Calculated properties

crystal  symmetry  system  theory  remark  cell volume per atom [Å3/atom]
Mo₀.₂₅Ta₀.₇₅Se₂  No. 194  chemically disordered alloy  r2SCAN+rVV10  -  21.9
V₀.₅Hf₀.₅B₂  No. 191  chemically disordered alloy  r²SCAN  -  8.9
Fe₂.₂₅Cu₀.₇₅Sn  No. 194  chemically disordered alloy  r²SCAN  -  14.2
Ba₂Pd₂Zn  No. 166  -  r2SCAN+rVV10  -  32.9
Zr₂Co₀.₂₅Ir₀.₇₅  No. 140  chemically disordered alloy  r²SCAN  -  19.9
Th8Co3IrSe4  R-3m  -  r2SCAN+rVV10  -  25.6
Pb₀.₂₃₃Sc₀.₇₆₇S  No. 8  chemically disordered alloy  r2SCAN+rVV10  The cell didn't keep the structure that is given, since its atoms moved up to 2.8 Å from their sites, the atoms of one kind of site moved 0.88 Å together and it was strained by 17%, so its values are those of a distorted form  21.7
Mg₃NiO₄  No. 221  -  r2SCAN+U  -  9.3